DFT results

The reaction O-H* + O-Si(OH)3* → (O)2Si(OH)2* + H2O (condensation; following O-H* + SiCl4 → O-SiCl3* + HCl and then O-SiCl3* + H2O → O-SiCl2(OH)* + HCl and then O-SiCl2(OH)* + H2O → O-SiCl(OH)2* + HCl and then O-SiCl(OH)2* + H2O → O-Si(OH)3* + HCl; the grafted Si is bonded to one O of the surface) on hydroxylated α-Al₂O₃(0001) surface bearing 15.3 bridging OH per nm² (simulation cell of area 1.37 nm²) was studied in RPBE//r2SCAN+rVV10 (remark: not checked against measurements), where its E(separated products) − E(initial state) equals 0.66 eV, its energy of reaction to the separated products at the best site found equals 0.42 eV, its reaction energy to the bound products, pre-desorption equals 0.41 eV and its desorption energy of the gaseous byproduct equals 0.25 eV.
Within r2SCAN meta-GGA, an In atom (neighbours O at 2.08, 2.11, 2.12, 2.18 and 2.21 Å; nearest metal Ga at 3.05 Å; 4.46 Å from the defect) at an O vacancy holding one H (charge 0; as H on metal; the missing O was bonded to 1 In, 1 Ga and 1 Zn; nearest metals Ga at 1.9 Å, Zn at 1.9 Å, In at 2.5 Å, Ga at 2.6 Å and In at 2.9 Å) in amorphous InGaZnO4 (remark: not checked against measurements; a learned potential made the glass; it may ionize in a larger cell; this method's Ga and In couplings were 30 to 70% too small in two measured radicals; the isotropic part lacks core polarization; this form is never the stable one in HSE06) is found to have a ¹¹⁵In isotropic hyperfine coupling constant of 111 MHz, a principal value of A(¹¹⁵In) with the smallest magnitude of 108 MHz, a ¹¹⁵In hyperfine interaction along the principal axis of second-strongest coupling of 108 MHz and a principal hyperfine parameter A_ii of ¹¹⁵In (largest in magnitude) of 116 MHz.
Within rev-vdW-DF2, the splitting of surface-bound MoOCl₄ into adsorbed MoOCl₃ and one chlorine adatom on the silicon-terminated (110) face of Mo₃Si precovered with 5.2 iodine atoms per square nanometer (A = 1.35 nm²) (remark: this method missed its lab check on clean surfaces' barriers; only an estimate, as no saddle converged; it binds differently on the clean surface) is found to have a change in apparent activation energy relative to the clean surface, both measured from the gas phase of 1.68 eV.
Within r2SCAN+rVV10, an unsupported (001) nanosheet comprising 6 cationic layers of antipolar Pbca-ZrO₂ (planes indexed in a 10.1 Å × 5.3 Å × 5.1 Å cell, no surface passivation, 2 substitutional Y (Zr site, 2nd cation layer) and 1 vacant O site per 53 Å² cell) (remark: this method missed its lab check; the doped film is only metastable with the dopants in the middle; includes a rearrangement of a face with the dopants in the middle) is found to have an Y seg. energy vs. mid-slab position (favourable when negative) of -0.505 eV per Y.
Within r2SCAN+rVV10, the etch step (*Ge)3GeBr + Br(g) → (*Ge)2GeBr2 + *Ge• (Br• breaking the Ge-Ge back bond) on Ge(111) with a full layer of H, one on each top Ge atom (cell area 1.25 nm²) (remark: its electronic state is in doubt; without the halogen atom's spin-orbit coupling) is found to have a zero-point contribution to the reaction energy, referenced to the separated reactants and taken to the product of 0.01 eV.
Within rev-vdW-DF2, the band of the wag of SiH2 bonded to C and Si (mixed with the Si-C stretch of CH3 bonded to Si; rock of CH3 bonded to Si; one mode per cell) at the reacting site after the step SiH3CH3(g) → SiH2CH3* + H* (at the two atoms of one dimer (bare Si and bare Si)) on Si₀.₅Ge₀.₅(001)-2×1 (clean) (simulation cell of 2.5 nm²) (remark: the product may have lower forms) is found to have a harmonic normal-mode frequency of 649 1/cm.
Within ωB97M-V//ωB97X-D3(BJ), gaseous GaMe2(py) (name: dimethyl(pyridine)gallium) (remark: not checked against measurements) is found to have an IE_ad of 4.72 eV.
Within PBEsol on HSE06 geometries, Sn on Hf's site in HfSiO4 in I41/amd (charge -1, spin 1/2, about D2d symmetry, nucleus: O with 1 Si at 1.61 Å, 1 Hf at 2.08 Å and 1 Sn at 2.39 Å, 2.39 Å from the atom with the most spin, mean of 4 alike) (remark: this charge is never the stable one) is found to have a ¹⁷O A_iso of -22.4 MHz, an anisotropic ¹⁷O hyperfine coupling constant b (A∥ = a + 2b) of -6.30 MHz, a ¹⁷O quadrupole coupling constant of -2.88 MHz and a spin density integrated over the atom's Voronoi cell of 0.045 electrons.
Within r2SCAN meta-GGA, a Ga atom (bonded to 5 O; to 4 O without the defect; 2.76 Å from the defect) at interstitial H (charge -1; as H on metal; nearest metals In at 1.8 Å, Ga at 2.0 Å, Zn at 2.0 Å, Ga at 2.8 Å and Ga at 3.1 Å) in In-Ga-Zn oxide (amorphous, 3:2:1 metal atomic ratio) (remark: such values missed their lab check; a learned potential made the glass; usually not the lowest form at this charge; the sign means little, as η is near 1) is found to have a ⁷¹Ga quadrupolar coupling constant C_Q of -23.5 MHz and an EFG asymmetry parameter η of 0.94.
Within r2SCAN+rVV10, zinc blende ZnO co-doped with 4.17% Li and 4.17% Y on the cation sites (zero pressure, one Zn₄₄Li₂Y₂O₄₈ SQS) is found to have an average Bader charge of Zn of 1.27 e, an average Bader charge of Y of 2.13 e, an average Bader charge of Li of 0.89 e and an average Bader charge of O of -1.29 e.
A nearest-neighbor Vac_{Hf}–Vac_{O} pair in monoclinic HfO₂ in P2₁/c, monoclinic (at the O site with 3 Hf neighbors (average distance 2.08 Å), spin moment 2 μB in the +2 charge state and 1 μB in the +1 charge state) was studied in DD-r2SCAN (remark: such values missed their lab check), where its ħω_eff, charge state q = +2, along the +2/+1 configuration coordinate equals 29 meV, its Franck–Condon energy E_FC in final charge state +1, from the ground-state geometry of initial charge state +2 equals 1.54 eV, its dimensionless Huang–Rhys coupling constant S for the defect relaxing in charge state +1 from its charge +2 geometry equals 41, its ħω_eff, charge state q = +1, along the +2/+1 configuration coordinate equals 33 meV and its 0 K emission peak width (FWHM) for capture of a CBM electron by the +2 charge state equals 0.60 eV.
the aqueous oxidation of the Ge-Si bond of Ge(OH)F2-SiH3 (a cluster model of SiGe) by peracetic acid (3 further explicit waters, etchant at 1 mol/L, multistep oxidation) was studied in LC-ωPBE-D3(BJ)/SMD//B3LYP-D4 (remark: this method missed its lab check), where its ΔG(separated reactants → reactant complex) at 25 °C equals 20.9 kJ/mol, its Gibbs energy of the first intermediate relative to the separated reactants (with the bond broken and nothing in its place, 25 °C) equals 14.0 kJ/mol, its Gibbs energy ΔG at 25 °C of transition state 2 (2 hydrogen transfers) referenced to infinitely separated reactants equals 15.0 kJ/mol, its second-intermediate free energy ΔG measured from the separate reactants at 25 °C (bond ruptured, nothing bound in its place) equals -0.6 kJ/mol, its Gibbs energy of the third transition state relative to the separated reactants (2 Ge-O bonds form, O-O breaks and H transfer, 25 °C) equals 67.8 kJ/mol and its relative Gibbs energy of the post-reaction complex (25 °C, separated reactants as zero) equals -423.5 kJ/mol.